Simulation summary

[r2SCAN] Mg2AlTaN4 (space group Pc): density = 5.24 g/cc, energy relative to the most stable decomposition products = 38 meV atom⁻¹, cohesive energy of the solid = 5.63 eV atom⁻¹
[r2SCAN] La4Sc3AlO12 (space group No. 2): density = 5.93 g/cc, energy relative to the most stable decomposition products = 23 meV atom⁻¹, cohesive energy of the solid = 7.03 eV atom⁻¹
[r²SCAN+rVV10] Nd3ScBi5 (space group No. 193): density = 9.61 g/cc, energy relative to the most stable decomposition products = 27 meV atom⁻¹, electronic density of states at the Fermi level N(EF) = 0.29 per eV per atom
[r2SCAN] Ba7Bi8O24 (space group No. 115): density = 7.77 g/cc, energy relative to the most stable decomposition products = 9 meV atom⁻¹, cohesive energy of the solid = 4.45 eV atom⁻¹, electronic density of states at the Fermi level N(EF) = 0.12 per eV per atom
[r2SCAN] GaAlSnO5 (space group No. 8): density = 4.89 g/cc, energy relative to the most stable decomposition products = 98 meV atom⁻¹, cohesive energy of the solid = 5.25 eV atom⁻¹
[r2SCAN] ScHf2N3 (space group No. 139): density = 10.70 g/cc, energy relative to the most stable decomposition products = 6 meV atom⁻¹, cohesive energy of the solid = 7.23 eV atom⁻¹, electronic density of states at the Fermi level N(EF) = 0.23 per eV per atom
[r²SCAN+rVV10] GeS2 (space group P42/nmc): density = 3.42 g/cc, energy relative to the most stable decomposition products = 26 meV atom⁻¹, cohesive energy of the solid = 3.78 eV atom⁻¹; vs lab value: GeS2 (phase not stated): density = 2.94 g/cm³ (287 K), cohesive energy = 3.63 eV per atom (heats of formation)
[r2SCAN] ordered Na1.5Li0.5Mg2AlP3O12 (space group No. 9): density = 3.39 g/cc, cohesive energy of the solid = 5.40 eV atom⁻¹
[r²SCAN+rVV10] BiRh3S6 (space group No. 163): density = 5.68 g/cc, energy relative to the most stable decomposition products = 85 meV atom⁻¹, cohesive energy of the solid = 4.36 eV atom⁻¹
[r2SCAN] IrGaSi6 (space group No. 148): density = 5.46 g/cc, energy relative to the most stable decomposition products = 90 meV atom⁻¹, cohesive energy of the solid = 4.88 eV atom⁻¹
[r²SCAN+rVV10] Ca2(O2)Cl2 (space group P-3m1): density = 2.54 g/cc, energy relative to the most stable decomposition products = 144 meV atom⁻¹, cohesive energy of the solid = 4.51 eV atom⁻¹
[r²SCAN+D4] mercuric oxide (HgO) (space group No. 194): density = 10.73 g/cc, energy relative to the most stable decomposition products = 166 meV atom⁻¹, electronic density of states at the Fermi level N(EF) = 0.05 per eV per atom; vs lab value: HgO (Pnma): density = 11.14 g/cm³ (293 K, red form)
[r2SCAN] CaLaHOCl2 (space group P4/nmm): density = 4.02 g/cc, energy relative to the most stable decomposition products = 16 meV atom⁻¹, cohesive energy of the solid = 4.91 eV atom⁻¹
[r2SCAN] ordered ZrSe0.25S0.75 (space group No. 187): density = 6.08 g/cc, energy relative to the most stable decomposition products = 7 meV atom⁻¹, cohesive energy of the solid = 6.05 eV atom⁻¹, electronic density of states at the Fermi level N(EF) = 0.08 per eV per atom
[r2SCAN] Zr6NbN8 (space group P63/mmc): density = 6.70 g/cc, energy relative to the most stable decomposition products = 56 meV atom⁻¹, cohesive energy of the solid = 7.00 eV atom⁻¹, electronic density of states at the Fermi level N(EF) = 0.33 per eV per atom
[r²SCAN+rVV10] Sn3IrF3 (space group R3m): density = 7.38 g/cc, cohesive energy of the solid = 4.65 eV atom⁻¹